Calculated properties

With HSE06, we obtain for the complex formed by Al-site Hf and Al-site Ca in wurtzite aluminium nitride (P6_3mc) (lowest-energy configuration for each charge state) (remark: not checked against measurements) a relaxation volume for q = +1, EF at the VBM of 19.6 Å³, a ΔV_rel (q = +1, EF = EC) of 26.6 Å³, a linear strain dependence of the formation energy under in-plane biaxial tension on (001), defect charge +1, Fermi level pinned at the valence band edge of -396 meV/%, a minimum ∂E_form/∂ε over orientations, uniaxial tension along [100] with lateral relaxation, charge state +1, Fermi level at Ev of -157 meV/% and a formation energy change per unit tensile strain under [100] uniaxial stress, highest value over orientations, q = +1, EF at the valence band maximum of -130 meV/%.
With r2SCAN, we obtain for a Zn atom (bonded to 4 O; 2.70 Å from the defect) at interstitial H (charge +1; as a hydroxyl; nearest metals Ga at 2.5 Å, In at 2.7 Å, Zn at 2.7 Å, Zn at 2.7 Å and Zn at 2.9 Å) in amorphous In-Ga-Zn-O (In:Ga:Zn = 1:1:2) (remark: such values missed their lab check; a learned potential made the glass) a ⁶⁷Zn quadrupolar coupling constant C_Q of 28.9 MHz and an electric-field-gradient (EFG) asymmetry η of 0.53.
With binary-encounter-Bethe (BEB) theory on G0W0 levels//ωB97X-D3(BJ), we obtain for gaseous Bi(NH2) (name: amidobismuth) (remark: this method missed its lab check) a maximum total ionisation cross section by electron impact of 8.36 Å².
With PBEsol on rescaled r²SCAN geometries, we obtain for a freestanding NW (wire axis ∥ [100], D = 0.94 nm) of zirconium trialuminide (I4/mmm) (D0₂₃ structure, 16 atoms per repeat unit, composition Al12Zr4, 300 K, current along the wire axis) (remark: not checked against measurements; its moments gain little, and may vanish with more k-points) a ballistic conductance at -0.2 eV relative to the Fermi level of 4.43 G₀, a ballistic conductance at -0.1 eV relative to the Fermi level of 3.80 G₀, a ballistic conductance at +0.1 eV relative to the Fermi level of 5.87 G₀ and a ballistic conductance at +0.2 eV relative to the Fermi level of 5.11 G₀.